At the PET-OMat-S (machine-learned potential) level, monoclinic Zr₂Fe₇ (#12) shows a shear modulus (Hill average) of 43.89 GPa, a Young's modulus (Hill average) of 120.0 GPa, a Poisson's ratio (Hill average) of 0.367, a longitudinal speed of sound in a polycrystal of 5.194 km/s, a transverse speed of sound in a polycrystal of 2.378 km/s and an elastic Debye temperature of 334.0 K. According to PBEsol, tetragonal MnCuCo₄Sn₂ (#123) (superlattice period 2 + 2) has a density of 9.636 g/cm³, a mean distance to the nearest neighbour of 2.555 Å, a lattice constant a of 3.917 Å, a mean distance from Mn to its 14 nearest neighbours of 2.729 Å and a mean distance from Cu to its 14 nearest neighbours of 2.738 Å. According to HSE06, rhombohedral CsCN (#160) has a median energy of the optical transitions of 12.71 eV. According to r2SCAN+D3(BJ), a sheet of ordered Ga₀.₅Al₀.₅Se₀.₅S₀.₅ (bilayer, one layer rotated by 180°, Se directly above S) has a binding energy of the two layers of 0.166 J/m².